Simulation summary

r2SCAN with HSE06 band edges run on RbPt2S3 [R-3m], S vacancy finished: (+2/+1) double donor level above the valence band = 0.25 eV, (+2/+1) double donor level below the conduction band = 1.92 eV, (+1/0) donor level above the valence band = 0.57 eV, donor ionization energy (+1/0) = 1.60 eV, acceptor ionization energy (0/-1) = 1.91 eV, (0/-1) acceptor level below the conduction band = 0.26 eV
DD-RSH-CAM run on chalcopyrite silver aluminum sulfide [I-42d, #122], aluminum on the sulfur site (remark: further charges may be stable) finished: (+3/+1) transition level above the valence band = 1.37 eV, (+3/+1) transition level below the conduction band = 2.48 eV, (+1/0) donor level above the valence band = 2.17 eV, donor ionization energy (+1/0) = 1.68 eV, acceptor ionization energy (0/-1) = 2.57 eV, (0/-1) acceptor level below the conduction band = 1.28 eV
DFT-HSE06 run on monoclinic HfO2 [P21/c], In on Hf's site next to Zr on Hf's site finished: (+1/0) donor level above the valence band = 0.31 eV, donor ionization energy (+1/0) = 5.38 eV, acceptor ionization energy (0/-1) = 0.56 eV, (0/-1) acceptor level below the conduction band = 5.13 eV
PBE0 run on θ-alumina, aluminum-site magnesium complexed with aluminum-site magnesium finished: (+1/0) donor level above the valence band = 0.89 eV, acceptor ionization energy (0/-1) = 1.09 eV, (-1/-2) double acceptor level above the valence band = 1.39 eV
DFT-HSE06 run on Ca4MgSi2N6 [Fddd], Mg vacancy (remark: further charges may be stable) finished: (+2/+1) double donor level above the valence band = 0.19 eV, (+2/+1) double donor level below the conduction band = 3.46 eV, (+1/-1) transition level above the valence band = 0.49 eV, (+1/-1) transition level below the conduction band = 3.16 eV, (-1/-2) double acceptor level above the valence band = 0.79 eV, (-1/-2) double acceptor level below the conduction band = 2.86 eV
DFT-HSE06 run on Ba2GeTe2Se2 [P21/m], Ba vacancy, site 2e at 0.23 0.25 0.56 (remark: further charges may be stable) finished: (0/-2) transition level above the valence band = 0.46 eV, (0/-2) transition level below the conduction band = 1.09 eV
DD-RSH-CAM run on Bi4(P2Se6)3 [P-1], Br on Se's site, site 2i at 0.17 0.78 0.3 finished: (+1/-1) transition level above the valence band = 1.59 eV, (+1/-1) transition level below the conduction band = 0.56 eV
DFT-HSE06 run on TlLuTe2 [R-3m, #166], interstitial hydrogen atom finished: acceptor ionization energy (0/-1) = 0.00 eV, (0/-1) acceptor level below the conduction band = 0.96 eV
DFT-r2SCAN run on bixbyite In2O3 [Ia-3], C on O's site next to C on O's site (remark: C_O–C_O(+6) may not be converged; a level of C_O–C_O may be missing) finished: (+6/+4) transition level above the valence band = -0.41 eV
r2SCAN with HSE06 band edges run on SrSn(PO4)2 [C2/c, #15], strontium-site lithium (remark: further charges may be stable) finished: acceptor ionization energy (0/-1) = 1.65 eV, (0/-1) acceptor level below the conduction band = 4.17 eV
DD-RSH-CAM run on BaSrZn2O2Se2 [P3m1, #156], selenium vacancy, site 1a at 0 0 0.7 (remark: further charges may be stable) finished: (+2/0) transition level above the valence band = 2.47 eV, (+2/0) transition level below the conduction band = 1.54 eV, acceptor ionization energy (0/-1) = 3.67 eV, (0/-1) acceptor level below the conduction band = 0.35 eV
DFT-HSE06 run on ordered Hf0.5Zr0.5O2 [Pc, #7], oxygen-site fluorine complexed with a hafnium vacancy, an ordered alloy (remark: the host may rearrange around F_O–v_Hf(0); F_O–v_Hf can rearrange into a lower defect) finished: (0/-3) transition level above the valence band = 1.70 eV, (0/-3) transition level below the conduction band = 3.88 eV
DFT-HSE06 run on tetragonal YNbO4 [I41/a], Cl on O's site finished: (+1/0) donor level above the valence band = 3.97 eV, donor ionization energy (+1/0) = 1.49 eV, acceptor ionization energy (0/-1) = 4.29 eV, (0/-1) acceptor level below the conduction band = 1.16 eV
DFT-HSE06 run on Sr2CoTaO6 [Fm-3m, #225], oxygen-site fluorine finished: (+1/0) donor level above the valence band = 2.54 eV, donor ionization energy (+1/0) = 1.44 eV
DFT-HSE06 run on Mg2SiO4 [Fd-3m], Al on Si's site (remark: further charges may be stable) finished: acceptor ionization energy (0/-1) = 1.07 eV, (0/-1) acceptor level below the conduction band = 5.92 eV
r2SCAN with HSE06 band edges run on CaCuSb [P6_3/mmc, #194], copper vacancy (remark: Its formation energy is below zero at every Fermi level, so either the crystal takes up this defect in bulk, or a competing phase that would limit it isn't listed) finished: acceptor ionization energy (0/-1) = 0.01 eV, (0/-1) acceptor level below the conduction band = 0.29 eV